DFT results

## amorphous SiBCN with 8 at.% H (Si28B24N54C8H10 model), reaction B-N + H2 → B-H + H-N of one molecule with one B-N bond, at one 1.46 Å bond picked as typical, with the attacked B bonded to 2 N and 1 C, and the leaving N to 2 B and 1 Si at angles of 113° and 137° to the bond, at the transition state
r2SCAN+rVV10 results
remark: the glass is a bond-switching model; other bonds change too
imaginary frequency (rest of the glass fixed): 1177 cm^-1
B–N distance (attacked atom to leaving atom): 1.75 Å
distance between the attacked B and the attacking H of the molecule: 1.32 Å
distance between the molecule's attacking and transferred hydrogen atoms: 1.02 Å
separation between the departing nitrogen and the hydrogen being transferred: 1.40 Å

## SiO2(101) (α-cristobalite, single SiOH: 4.9 nm⁻²), O atom (in C4H10AlO4; bonded to C and Al; accepting an H bond from O) of the adsorbed product of the step O-AlMe(OiPr)* + O3 → O-AlMe(OCMe2-OOOH)* (earlier: AlMe2(OiPr) monomer binds at O-H and loses Me as CH4), areal coverage of 0.61 per square nanometer
HSE06 ΔSCF on r2SCAN+rVV10 geometries results
remark: not checked against measurements; the product may have lower forms
O 1s BE shift (ref. O bound to C and Al in DMAI vapor): 0.26 eV

## reduced-density amorphous InGaZnO4 (ρ = 5.24 g cm⁻³), Ga atom (bonded to 4 O; 3.79 Å from the defect) at an O vacancy holding two H (charge +2; as one H on metal and a hydroxyl; the missing O was bonded to 2 Ga and 1 Zn; nearest metals Ga at 1.9 Å, Ga at 1.9 Å, Zn at 2.6 Å, In at 3.6 Å and Ga at 3.8 Å)
r²SCAN results
remark: not checked against measurements; a learned potential made the glass; without the cell's charged background, about 0.2 eV higher per unit of positive charge; with the core hole its sign may differ
initial-state ΔBE(Ga 1s) vs. the Ga mean in the defect-free film: 0.29 eV
change in the atom's initial-state Ga 1s binding energy on introducing the defect: 0.04 eV

## Hf single atom on pristine 1H-phase WSe2 monolayer, free-standing
RPBE on r2SCAN+rVV10 geometries results
remark: not checked against measurements; a trap on the path costs more to leave; the highest hop lies on one face, not in the crossing; assumes that the spin changes freely
trans-sheet penetration energy barrier measured from the as-landed position: 0.40 eV

## previously adsorbate-free (110) face of InP loaded with 2.0 HBr per square nanometer, removal of one surface atom as InBr(g), surface unit cell of 1.47 nm²
r2SCAN+rVV10 results
remark: not checked against measurements; an upper bound
E_removal (easiest site found, any ligands from the surface): 3.12 eV

## substitutional Ni at a top-layer Si site of the Si-terminated tetragonal MoSi2(112) surface, relaxed Ni position: off-site
BEEF-vdW on rescaled rev-vdW-DF2 geometries results
remark: the same calculation in rev-vdW-DF2 missed its lab check on pure metals
energy change on replacing one Si with Ni (solid Si and ferromagnetic solid Ni reservoirs): 0.68 eV
solute segregation energy (zero at the corresponding site 4.4 Å deep, negative where this site is more stable): -1.08 eV

## hydroxylated monoclinic HfO2(001) with a bridging OH coverage of 7.6 per nm², in which 1.9 OH per nm² have been replaced by Br, surface unit cell of 1.05 nm²
r2SCAN+rVV10 results
remark: from a provisional projection
mean ICOHP per Br–Hf bond, added Br with 1 Hf neighbours: -4.11 eV
mean Br-Hf bond order (ICOBI) for added Br bonded to 1 Hf: 0.74

## gas-phase dissociative electron attachment e⁻ + CuMe → Cu + CH3⁻
CCSD(T)//ωB97X-D3(BJ) results
remark: not checked against measurements
thermochemical reaction threshold ΔE(0 K): 2.44 eV